Simulation summary

## Ti3SnO8 (space group R-3)
PBEsol results
mean electron mass: 1.58 electron masses

## SrGe6N8 (space group Imm2), in the SrSi6N8 lattice
r²SCAN results
mean electron mass: 1.10 electron masses

## MgZn3Cd2O6 (space group Cm), +2% biaxial strain parallel to (100)
PBE results
mean electron mass: 0.13 electron masses

## Al3InN4 (space group I4/mmm), +2.4% uniaxial strain along [001]
LDA results
mean electron mass: 0.34 electron masses

## In2GaAlO6 (space group R3), +2% biaxial strain parallel to (0001)
RPBE results
mean electron mass: 0.19 electron masses

## W3MoO12 (space group I4mm), at 6 GPa
r²SCAN results
remark: doubtful
mean electron mass: 0.26 electron masses

## Pb2ZrTiO6 (space group P4/mmm)
PBEsol results
remark: doubtful
mean electron mass: 0.75 electron masses

## Y4Sc3InN8 (space group P2/m), uniaxially strained by -2% along [001]
PBEsol results
remark: doubtful: the gap is so narrow that the bands may be inverted
mean electron mass: 0.22 electron masses

## Al5PAsSb3 (space group R3m)
PBE+D3(BJ) results
mean electron mass: 0.13 electron masses

## GeSiO4 (space group C2)
PBE results
mean electron mass: 0.59 electron masses

## Cd7SSe6 (space group Imm2)
PBEsol results
mean electron mass: 0.06 electron masses

## ScB5N6 (space group Amm2)
revPBE results
mean electron mass: 0.70 electron masses

## Zn7Se2Te5 (space group R3m)
revTPSS results
mean electron mass: 0.10 electron masses

## BaSrTi2O6 (space group Fm-3m), -2% biaxial strain in the (111) plane
PBEsol results
mean electron mass: 0.53 electron masses

## ZrHfO4 (space group I-4m2)
r²SCAN results
mean electron mass: 0.67 electron masses

## SnSi9 (space group I-4)
revPBE results
remark: doubtful
mean electron mass: 0.27 electron masses